Simulation summary

Calculations on MoO2Cl2 adsorbed on a full inhibitor layer of butylamine (bound by BuNH2 → C4H11N*; 1.7 per nm²), less one molecule per cell, on amorphous Si3N4 with 4.3 NH2 and 4.3 NH per nm² (1.16 nm² cell, gas at 10 Pa) with transition-state theory on HSE06-D3(BJ)//r²SCAN+rVV10 (remark: not checked against measurements; one patch of a glass that a learned potential made; the slab has a lower form; with estimated vibrations) yield a log10 of the equilibrium fractional coverage by the intact molecule, ignoring reactions (400 °C) of -0.4.
Calculations on vacancy-compensated Ga-doped ZrO2 (monoclinic, P21/c) with 12.5% Ga on cation sites and 3.12% vacancies on O sites (clamped to the polar phase's (001) plane at +2% biaxial strain, in its own lowest orientation, one quasi-random Zr28Ga4O62 cell) with GGA-PBEsol (remark: not checked against measurements) yield a mean static permittivity (at fixed strain) of 21.6, a static permittivity normal to the film (at fixed strain, with its long axis in the film's plane and its twofold axis in the film's plane) of 23.9, a mean optical permittivity of 5.18, a lowest principal static permittivity (at fixed strain) of 17.8, a middle principal static permittivity (at fixed strain) of 22.7 and a highest principal static permittivity (at fixed strain) of 24.1.
Calculations on one In atom on free-standing monolayer 1H-WSe2 with two neighbouring Se vacancies in the upper face (at the transition state for passing through) with r²SCAN+rVV10 yield a deformation energy of the sheet of 5.62 eV.
With HSE, we obtain for an O dopant on a P site (O(P)) in 3C-GaP (net spin 0 μB at charge +1 and 1 μB at charge 0) (remark: this level is far from its measurements) a mass-weighted displacement ΔQ between the charge states (+1/0) of 3.73 amu^½ Å and a largest displacement of an atom between the charge states (+1/0) of 0.42 Å.
Calculations on the four-layer hexagonal inclusion on (111) in ZnTe in F-43m, No. 216 (both faces together, repeated every 57 Å) with HSE06 on r²SCAN geometries (remark: not checked against measurements; a shift away from the gap comes only from the repetition) yield a computed band gap narrowing of 0.005 eV, a valence band edge relative to the perfect crystal's of 0.018 eV and a conduction band edge relative to the perfect crystal's of 0.013 eV.
Calculations on a-In-Ga-Zn-O (In:Ga:Zn = 1:4:1) containing an O_i defect (at a site where it rests at charge 0 as a peroxide ion, with O bonded to In at 2.17 Å, In at 2.23 Å, and O bonded to Ga at 1.93 Å, Ga at 2.02 Å, Fermi level at the conduction band minimum, against ½O2) with HSE (remark: a learned potential made the glass; not checked against measurements, and a related check on crystals missed; one site in one model) yield a formation energy (charge 0) of 0.97 eV and a formation energy (charge -2) of -1.26 eV.
Calculations on N on O's site in amorphous In-Zn oxide (In:Zn = 2:1) (at an O site originally bonded to In at 2.04 Å, In at 2.05 Å, In at 2.11 Å) with HSE (remark: a learned potential made the glass; not checked against measurements, and a related check on crystals missed; a single hole may be bound too weakly; one site in one model; includes a lasting rearrangement of the glass) yield an effective correlation energy U of 0.21 eV.
With ωB97X-D3(BJ), we obtain for gaseous SiH2(OiPr)⁻ (singlet, anion of: dihydrido(isopropoxo)silicon) a Hirshfeld charge on the Si atom of -0.26 e, a Hirshfeld charge on each lone H on the central Si of -0.17 e and a Hirshfeld charge on the isopropoxo ligand of -0.40 e.
Calculations on H2 adsorbed on a full inhibitor layer of methoxytrimethylsilane (bound by SiMe3(OMe) → SiC4H11O* + ½ H2; 2.6 per nm²) on bare Mo(110) surface (1.54 nm² cell) with optB88-vdW//r²SCAN+rVV10 (remark: r2SCAN+rVV10 missed its lab check on layers' densities and losses; the adsorbed molecule has a nearly broken bond) yield a molecular adsorption energy (negative if bound) of -0.35 eV.
Calculations on polar orthorhombic (Pca21) HfO2 with Si on 6.25% of the cation sites (clamped to the polar phase's (001) plane at -1% biaxial strain, in its own lowest orientation, one quasi-random Hf30Si2O64 cell) with r²SCAN+rVV10 (remark: not checked against measurements) yield a shortest edge of the pseudocubic cell of 4.938 Å, a middle edge of the pseudocubic cell of 5.046 Å and a longest edge of the pseudocubic cell of 5.217 Å.
Calculations on interstitial Al in HfZrO4 in P21 (an ordered alloy, with the pure elements as reservoirs) with r²SCAN with HSE06 band edges (remark: a lower state may be missing; not checked against measurements) yield a formation energy with Fermi level in mid gap of -0.20 eV and a most stable charge with Fermi level in mid gap of 3 e.
With r²SCAN+rVV10//rev-vdW-DF2, we obtain for *CH3CH(CH3)NC(CH3)NC(CH2)CH2 → *CH3C(CH3)NC(CH3)NC(CH2)CH2 + *H over Cu(111) (remark: the same calculation in rev-vdW-DF2 missed its lab check) an activation barrier from the adsorbed reactant of 1.32 eV.
With r²SCAN+rVV10, we obtain for pseudomorphic Ti on Mo(110) a lower principal misfit strain (positive if stretched) (against its own hcp (0001)) of -12.3 %, a higher principal misfit strain (positive if stretched) (against its own hcp (0001)) of 7.4 % and a biaxial misfit strain (positive if stretched) (against bcc (110) at the same volume per atom) of -3.3 %.
With HSE06 on r²SCAN geometries, we obtain for the 14 Zn atoms in amorphous phase of In-Ga-Zn-O with 3:1:1 cation stoichiometry (defect-free, quenched sample 2) (remark: such values missed their lab check; a learned potential made the glass) a mean size of the quadrupole coupling C_Q of ⁶⁷Zn (over all) of 20.3 MHz, a mean size of the quadrupole coupling C_Q of ⁶⁷Zn (over the 9 bonded to 4 O) of 20.4 MHz and a mean size of the quadrupole coupling C_Q of ⁶⁷Zn (over the 5 bonded to 5 O) of 20.2 MHz.
With RPBE//rev-vdW-DF2, we obtain for the reaction SiCl* + H* → HCl* + Si* on Si-terminated tetragonal MoSi2(112) precovered with 14.5 O per nm² (1.24 nm² cell) (remark: not checked against measurements; the surface itself rearranges; the layer rearranges into a higher form than its reference, and a lower one may exist; the layer has a lower arrangement that the search missed; may include a further rebuilding of the surface) a reaction energy (each species adsorbed separately) of 2.35 eV.
Calculations on the amorphous phase of In-Ga-Zn-O with 3:2:1 cation stoichiometry (defect-free, quenched sample 2) with LAK ΔSCF on r²SCAN geometries (remark: such values missed their lab check; a learned potential made the glass) yield a change in the mean binding-energy difference O 1s less In 3d (relative to crystalline In2O3) of 0.01 eV, a change in the mean binding-energy difference O 1s less Ga 2p (relative to crystalline β-Ga2O3) of -0.31 eV and a change in the mean binding-energy difference O 1s less Zn 2p (relative to crystalline ZnO) of -0.36 eV.
Calculations on an O atom (bonded to 1 In, 1 Ga and 2 Zn at 1.83 to 2.31 Å) in a-InGaZnO4 model prepared by cooling at 3 K/ps (defect-free, quenched sample 7) with LAK on r²SCAN geometries (remark: such values missed their lab check; a learned potential made the glass) yield a quadrupole coupling C_Q of ¹⁷O of 2.83 MHz.
Calculations on gaseous SiF4(NHMe2) (name: (dimethylamine)tetrafluorosilicon) with binary-encounter-Bethe (BEB) theory on Hartree-Fock orbitals with an ωB97M-V threshold (remark: not checked against measurements) yield an electron-impact ionization rate coefficient (Maxwellian electrons, kT = 2 eV) of 5e-17 m³/s, an electron-impact ionization rate coefficient (Maxwellian electrons, kT = 3 eV) of 6.8e-16 m³/s, an electron-impact ionization rate coefficient (Maxwellian electrons, kT = 5 eV) of 7.1e-15 m³/s and an electron-impact ionization rate coefficient (Maxwellian electrons, kT = 10 eV) of 5.6e-14 m³/s.
With r²SCAN, we obtain for a-In-Ga-Zn-O (In:Ga:Zn = 3:1:2) containing an O_i defect (at a site where it rests at charge 0 as a peroxide ion, with O bonded to In at 2.15 Å, In at 2.17 Å, and O bonded to Zn at 2.00 Å, In at 2.26 Å) (remark: a learned potential made the glass; not checked against measurements, and a related check on crystals missed; a single hole may be bound too weakly; one site in one model) an effective correlation energy U of 0.03 eV.
With r²SCAN, we obtain for the O–H complex (O(i)–H(i)) in monoclinic HfO2 (charge -1, atom: Hf with 8 O at 2.05 to 2.30 Å, 2.2 Å from the defect) a Bader charge of Hf (ground state) of 2.65 e and a change in the Bader charge of Hf (from the perfect crystal) of 0.00 e.
With r²SCAN+rVV10, we obtain for wurtzite GaN with Be on 4.17% of the cation sites and Sn on 4.17% of the cation sites (stress-free, one quasi-random Ga44Be2Sn2N48 cell) (remark: not checked against measurements) a longitudinal sound speed along c at open circuit of 8.10 km/s.
With r²SCAN, we obtain for Fe substituting for Au at the (111) coherent twin boundary in Au in Fm-3m, No. 225 (remark: an electronic state is unsure) a magnetic moment of Fe (on the site nearest the fault plane) of 3.29 μB and a magnetic moment of Fe (far from the fault) of 3.28 μB.
Calculations on (Lu, Nb) co-doped monoclinic ZrO2 (P21/c) with 12.5% Lu and 12.5% Nb on the cation sites (stress-free, one quasi-random Zr24Lu4Nb4O64 cell) with HSE (remark: not checked against measurements) yield a mean optical permittivity of 4.57.
Calculations on a Li interstitial defect (Li(i)) in cubic diamond (C) (charge +1, no free-carrier scattering) with PBEsol (partly with r²SCAN force constants) + T-matrix and Boltzmann transport (remark: the same calculation in r2SCAN missed its lab check on dopants that give free carriers; from a small supercell, whose images affect the defect strongly) yield a lattice thermal conductivity at 300 K (1e17 defects/cm³) of 2310 W/(m K), a lattice thermal conductivity at 300 K (1e18 defects/cm³) of 2280 W/(m K), a lattice thermal conductivity at 300 K (1e19 defects/cm³) of 2050 W/(m K), a lattice thermal conductivity at 300 K (1e20 defects/cm³) of 1320 W/(m K) and a lattice thermal conductivity at 300 K (1e21 defects/cm³) of 668 W/(m K).
With GGA-PBEsol, we obtain for La4C2Cl5 in Immm, No. 71 (r2SCAN structure, axes a < b < c) (remark: without dispersion, so weakly bound layers or chains may lie too far apart) a product ρλ of resistivity and mean free path (constant mean free path, along a) of 25.3 ×10⁻¹⁶ Ω m², a product ρλ of resistivity and mean free path (constant mean free path, along b) of 202 ×10⁻¹⁶ Ω m², a product ρλ of resistivity and mean free path (constant mean free path, along c) of 2510 ×10⁻¹⁶ Ω m² and a product ρλ of resistivity and mean free path (constant mean free path, from the conductivity's mean over directions) of 67.0 ×10⁻¹⁶ Ω m².
Calculations on Hf0.5Zr0.5O2:Sc (Pca2₁, 6.25% cation-site substitution, 1.56% of O sites vacant for charge balance) (clamped to the polar phase's (111) plane at +1% biaxial strain, in its own lowest orientation, one quasi-random Hf15Zr15Sc2O63 cell) with HSE06 on r²SCAN+rVV10 geometries (remark: not checked against measurements) yield a highest filled level relative to the polar Pca21 film's (aligned at the anions) of 0.00 eV and a lowest empty level relative to the polar Pca21 film's (aligned at the anions) of 0.00 eV.
With r²SCAN-D4/SMD//B3LYP-D4 with no outer waters and a literature proton hydration energy, we obtain for the aqueous equilibrium [CrCl2(H2O)4]⁺ ⇌ [CrCl2(OH)(H2O)3] + H⁺ (remark: the same calculation in ωB97M-V/SMD missed its lab check; the method's mean absolute error on like measurements is 4.0 log units) a pKa at 25 °C of 2.4.
Calculations on the first intermediate in the aqueous cleavage of the Si-N bond of Si(SiH3)2(NH2)-NHSiH3 (a cluster model of silicon-rich nitride) by acid hydrolysis with H3O⁺ (3 further explicit waters, etchant at 1 mol/L, associative path; at this point: adduct) with B3LYP-D4/C-PCM yield a Si-N distance (bond to the leaving group) of 1.760 Å, a Si-O distance (new bond) of 1.781 Å and an angle between the new bond and the bond to the leaving group of 91 degrees.
Calculations on a single Ru adatom on 3% biaxially tensile-strained Ir(111) with transition-state theory on RPBE with r²SCAN+rVV10's prefactor (remark: not checked against measurements; functionals disagree on its spin) yield a rate per path of hopping in the easiest direction (25 °C) of 5200 s⁻¹, a rate per path of hopping in the easiest direction (100 °C) of 310000 s⁻¹, a rate per path of hopping in the easiest direction (250 °C) of 3.3e+07 s⁻¹ and a rate per path of hopping in the easiest direction (400 °C) of 4.3e+08 s⁻¹.
With r²SCAN+rVV10, we obtain for polar orthorhombic (Pca21) ZrO2 with La on 12.5% of the cation sites and compensating vacancies on 3.12% of the O sites (stress-free, one quasi-random Zr28La4O62 cell, single domain, axis 1 the long one and 3 along the polarization as counted from fluorite) (remark: the polar phase is strongly distorted; functionals disagree widely) a clamped-ion piezoelectric constant e33 of 0.42 C/m² and an internal-strain part of the piezoelectric constant e33 of -0.92 C/m².
With rev-vdW-DF2 on r²SCAN+rVV10 geometries, we obtain for the reaction Si-H + NH3 → Si-NH2 + H2 of one molecule with one Si-H bond in amorphous Si36N22C28H54 (SiCN:H, [H] = 39 at.%) (at one 1.47 Å bond picked as typical, with the attacked Si bonded to 1 H and 3 N, and the leaving H to 1 Si) (remark: barely checked against measurements; the glass is a bond-switching model; probably about 0.2 eV too low, to judge by coupled cluster on molecules) a transition-state energy (relative to the free gas and the empty glass) of 1.71 eV and an activation barrier (from the molecule's lowest state beside the bond) of 2.16 eV.
With r²SCAN+SOC, we obtain for Sc3As2 in Pnma, No. 62 (r2SCAN structure, axes b < a < c) a ballistic conductance per area (across the (001) plane) of 0.152 ×10¹⁵ S/m², a ballistic conductance per area (across the (100) plane) of 0.129 ×10¹⁵ S/m², a ballistic conductance per area (across the (010) plane) of 0.345 ×10¹⁵ S/m², a ballistic conductance per area (across the (110) plane) of 0.310 ×10¹⁵ S/m², a ballistic conductance per area (across the (101) plane) of 0.141 ×10¹⁵ S/m² and a ballistic conductance per area (across the (011) plane) of 0.337 ×10¹⁵ S/m².